DFT results

* VSiO3 (R-3), (01-12) surface: r2SCAN+U surface energy γ 1.4 J m⁻²